Within DFT (r2SCAN), La2NiIrGe4 [Amm2] is found to have an energy of formation of -0.84 eV per atom.